Computed values

According to r²SCAN, Th diffusion along the coincidence interface of Ir(111) with TiN(001) (commensurate 16:11 interface supercell, rotated 4.3°, TiN strained 3.6%/0.3%) (remark: this method missed its lab check; an idealized interface) has a migration barrier of the pair of substitutional Th and a vacancy on Ir sites (along [-101]) of 3.13 eV and a migration barrier of the pair of substitutional Th and a vacancy on Ir sites (along [1-21]) of 3.13 eV.